crystal & system & theory & remark & energy barrier for the surface reaction from the adsorbed initial state [eV] \\
\hline
reaction Ir(EtCp)(chd)* → Ir(chd)* + (EtCp)* on Ir(211) precovered with 1.6 (EtCp) per nm² & 1.82 nm² cell, chd: 1,3-cyclohexadiene & rev-vdW-DF2 & this method missed its lab check on clean surfaces' barriers; an adsorbate's ring lies on the surface, and has nearly left its metal; the barrier may be far too high, as the path may not begin at the reactant's lowest pose & 0.88 \\